Within PET-OMAD-S (machine-learned potential), TiVCo2 (Pmm2, No. 25) is found to have a mean atomic volume of 12.0 A^3/atom.
La2RuGaO6 (P4/mmm, No. 123) was studied in MACE-MPA-0 (machine-learned potential), where its mean atomic volume equals 12.3 A^3/atom.